Computed values

QSGW run on GaAl3Mg2O8 (R-3m) finished: calculated E_gap = 8.50 eV
HSE run on Au4ZrSc5 (110) (P4/mmm), film 9.4 angstroms in thickness finished: electron work function = 3.57 eV
HSE run on AuScBaSe3 (P21/m), V_{Ba} (q = 0), 24-atom host supercell, chemical potentials taken from the elemental phases (remark: doubtful: it includes the strain energy of another functional's geometry) finished: E_form = 5.54 eV
r2SCAN+rVV10 run on gunningite (H2ZnSO5), V_{S} (q = 0), supercell size: 36 atoms finished: net spin magnetization integrated over the cell = 6 Bohr magnetons, largest single-site spin moment (m_max) = 1.469 Bohr magnetons
GGA-PBEsol run on AlFe8Ti3 (P3m1), Ta_{Ti} (next to 1 Al, 12 Fe and 3 Ti), 1 in every 9 substituted finished: D(E) averaged from about 0.4 eV below to about 0.4 eV above EF = 1.178 states/eV per atom, DOS spin polarization near EF = -5.90 %, net spin magnetization integrated over the cell = 18.15 Bohr magnetons, largest single-site spin moment (m_max) = 1.186 Bohr magnetons
r²SCAN run on φ-In2Ag (100) (I4/mcm), film 10.2 angstroms in thickness finished: D(E) averaged from about 0.2 eV below to about 0.2 eV above EF = 0.425 states/eV per atom
EAM (force field) run on Ni3Pd4Co (P3m1) finished: K0 = 161 GPa
r²SCAN run on InAlAsSb (P-4m2) finished: lattice parameter a = 4.329 Å, unit cell dimension c = 12.27 Å
r²SCAN run on In2RhMg6 (P31m) (remark: doubtful) finished: D(E) averaged from about 0.4 eV below to about 0.4 eV above EF = 0.353 states/eV per atom
HSE12s run on KHS (Cmcm), P_{S}, 1 in every 8 substituted finished: calculated largest spacing between adjacent energy levels near the Fermi level = 1.644 eV, calculated ε(lowest unoccupied) − ε(highest occupied) = 1.549 eV, net spin magnetization integrated over the cell = 1 Bohr magnetons, largest single-site spin moment (m_max) = 0.359 Bohr magnetons
GGA-PBEsol run on Al2Cu4Sr3 (C2/m) (remark: without LO-TO splitting) finished: top zone-centre optical mode = 312 1/cm
r2SCAN0 run on NaLi2CrO4 (I-42m) (remark: doubtful) finished: calculated largest spacing between adjacent energy levels near the Fermi level = 3.298 eV